First-principles data

crystal; symmetry; case; method; E_form [eV atom⁻¹]
ZrTiSiGe; P21; 2 + 2 superlattice; PBE; -0.76